Calculated properties

Crystal & Space group & Method & Calculated electronic band gap of an unsupported layer [eV] \\
\hline
Bi$_2$PbO$_4$ & P1, #1 & optB86b-vdW & 1.71 \\